Calculated properties

| Crystal | Case | Method | Remark | Result |
|---|---|---|---|---|
| w-Al$_{0.708}$Sc$_{0.292}$N with a 180° domain wall on (11$\bar{2}$0) | the armchair inversion boundary, one random arrangement of 240 sites | r2SCAN+rVV10 | - | mean bond length of Al (inside a domain) 1.909 Å; mean bond length of Sc (inside a domain) 2.068 Å; mean bond length of Al (at the wall) 1.904 Å; mean bond length of Sc (at the wall) 2.063 Å |
| pair of neutral S and Pt atoms in vacuum | lowest electronic state found, head-on collision, by centre-of-mass energy | scalar-relativistic CCSD(T) | not checked against measurements | distance of closest approach (at 300 eV) 0.829 Å; distance of closest approach (at 1000 eV) 0.593 Å |